Computed values

[GGA-PBEsol] PdBr₂, nanosheet, on the lattice of NiBr2: mean distance to the nearest neighbour = 2.590 Å, height between the outermost atoms = 3.082 Å, mean distance from the Pd site to its 6 nearest neighbours = 2.590 Å
[GGA-PBE] tetragonal ordered Ta₀.₅Nb₀.₅Co₃ [No. 123], +5.4% shear strain between [110] and [001]: mean distance to the nearest neighbour = 2.518 Å, shortest distance from Co to its first shell of neighbours = 2.516 Å, longest distance from Co to its first shell of neighbours = 2.618 Å
[rev-vdW-DF2] trigonal Ge₂BiAsTe₅ [No. 156], on the lattice of Ge2SbAsTe5: mean distance to the nearest neighbour = 2.962 Å, mean distance from the Bi site to its 6 nearest neighbours = 3.146 Å
[GGA-PBEsol] TiC [Immm], on the lattice of TiB: mean distance to the nearest neighbour = 2.144 Å, mean distance from the C site to its 2 nearest neighbours = 2.144 Å
[GGA-PBEsol] hexagonal TiSiC₂ [No. 186], on the lattice of ZrSiC2: mean distance to the nearest neighbour = 2.012 Å, mean distance from the Ti site to its 4 nearest neighbours = 2.093 Å
[r²SCAN] cubic NbWSrTlO₆ [No. 216], on the lattice of KSrWNbO6: mean distance to the nearest neighbour = 2.144 Å, mean distance from the Tl site to its 12 nearest neighbours = 2.821 Å
[r²SCAN] tetragonal VPbO₃ [No. 99], +2.25% biaxial strain in the (001) plane, other dimensions held: mean distance to the nearest neighbour = 1.949 Å, shortest distance from O to its first shell of neighbours = 1.649 Å, longest distance from O to its first shell of neighbours = 2.018 Å
[GGA-PBE] orthorhombic Pb₂OFCl [No. 67], +2.4% biaxial strain in the (001) plane, other dimensions held: mean distance to the nearest neighbour = 2.558 Å, shortest distance from O to its first shell of neighbours = 2.354 Å, longest distance from O to its first shell of neighbours = 2.354 Å
[GGA-PBEsol] wurtzite MgO [No. 186], +1.6% uniaxial strain along [11-20], other dimensions held: mean distance to the nearest neighbour = 1.985 Å, shortest distance from O to its first shell of neighbours = 1.985 Å, longest distance from O to its first shell of neighbours = 2.002 Å
[r²SCAN] ordered SnSe₀.₅Te₀.₅, nanosheet, +3% biaxial strain in its plane: mean distance to the nearest neighbour = 2.783 Å, height between the outermost atoms = 3.054 Å, shortest distance from Sn to its first shell of neighbours = 2.670 Å, longest distance from Sn to its first shell of neighbours = 3.477 Å
[PBE+D3(BJ)] monoclinic ordered WS₁.₂₅Se₀.₇₅ [No. 6], +1% biaxial strain in the (001) plane, other dimensions held: mean distance to the nearest neighbour = 2.446 Å, shortest distance from Se to its first shell of neighbours = 2.528 Å, longest distance from Se to its first shell of neighbours = 2.537 Å
[GGA-PBEsol] tetragonal HfH₂ [No. 139], on the lattice of TiH2: mean distance to the nearest neighbour = 1.895 Å, mean distance from the Hf site to its 8 nearest neighbours = 1.895 Å
[GGA-PBE] tetragonal PdNd₂O₄ [No. 139], on the lattice of Nd2CuO4: mean distance to the nearest neighbour = 2.034 Å, mean distance from the Pd site to its 4 nearest neighbours = 1.884 Å
[PBE+D3(BJ)] trigonal ordered In₀.₂₅Ga₀.₇₅Se₀.₇₅S₀.₂₅ [No. 156], -2.4% biaxial strain in the (0001) plane, other dimensions held: mean distance to the nearest neighbour = 2.466 Å, shortest distance from S to its first shell of neighbours = 2.374 Å, longest distance from S to its first shell of neighbours = 2.374 Å
[GGA-PBE] Sr3PbF8 [Pm-3m], on the lattice of Ca3PbF8: mean distance to the nearest neighbour = 2.437 Å, mean distance from the Sr site to its 8 nearest neighbours = 2.433 Å
[GGA-PBEsol] orthorhombic GaSc₂N₃ [No. 71], +3.6% uniaxial strain along [100], other dimensions held: mean distance to the nearest neighbour = 2.214 Å, shortest distance from Ga to its first shell of neighbours = 2.205 Å, longest distance from Ga to its first shell of neighbours = 2.233 Å